Computed values

[DFT-LDA] CuIn (P63/mmc, hexagonal), -1.5% uniaxial strain along [1-100] (remark: doubtful: the k-mesh, or the interpolation on it, may be too coarse; without LO-TO splitting): highest-frequency Γ mode without LO–TO splitting = 261 cm⁻¹
[PBEsol+DMFT] FeZnSn2O6 (R3): theoretical E_g = 0.5 eV